Computed values

When vanadium at the Zr position in monoclinic ZrO2 in P21/c, no. 14 (charge +2, spin 1/2, about C1 symmetry, nucleus: Zr with 7 O at 2.01 to 2.32 Å, 2.15 Å from the atom with the most spin) is calculated with PBEsol on HSE06 geometries (remark: hardly checked against measurements for such a metal; a lower, rearranged state exists; the isotropic part is numerically unsure by about 3 MHz; the isotropic part lacks core polarization), the isotropic ⁹¹Zr hyperfine coupling a is 8.82 MHz.
When F on O's site next to Y on Hf's site in HfZrO4 in Pc (polar orthorhombic phase, Hf and Zr in alternate (001) planes, charge +1, spin 1/2, on the O site with 2 Hf and 1 Zr at a mean 2.11 Å, about C1 symmetry, nucleus: Zr with 7 O at 2.09 to 2.26 Å, 2.12 Å from the atom with the most spin) is calculated with hybrid DFT (HSE06) (remark: a lower, rearranged state exists; the isotropic part is numerically unsure by about 3 MHz; the isotropic part lacks core polarization), the isotropic ⁹¹Zr hyperfine coupling a is 11.0 MHz.